DFT results

formula	space group	theory	remark	N(E) within ~0.4 eV of E_F [states/eV per atom]
La₂GaGe₃	C2	vdW-DF2	doubtful: it relaxed to a cell whose proportions differ from the given one's by over 8%	0.537